First-principles data

formula, symmetry, functional, heat of formation [eV atom⁻¹]
InLu3C, No. 221, GGA-PBEsol, -0.59